| Formula | Symmetry | Method | Result |
|---|---|---|---|
| Ba2Rh2Zn | C2/c | GGA-PBEsol | mean atomic volume 24 Å3/atom |
| Pb2CdSnSe4 | P3m1 | r²SCAN | CBM effective mass 0.42 m₀ |